Simulation summary

Ba₂ThS₄ (Pbam, orthorhombic)
functional: HSE06 hybrid DFT
computed band gap Eg: 3.38 eV

ω-RhCu₂Al₇
functional: r2SCAN meta-GGA
computed band gap Eg: 0.00 eV

Cs₂Mg₃Te₄ (Ibam, orthorhombic)
functional: DD-RSH-CAM with spin-orbit coupling
computed band gap Eg: 3.91 eV

CsErSiS₄ (P2₁2₁2₁, orthorhombic)
functional: HSEsol
remark: 4f levels left out
computed band gap Eg: 3.90 eV